MgZn4Cd3S2Se2Te4 [P1] | PBEsol | ΔH_mix relative to Zn2Cd2SSeTe2 (P-4) and Mg2Zn2SSeTe2 (P-4): 0.002 meV/atom | harmonic mean of the directional hole effective masses: 0.285 m0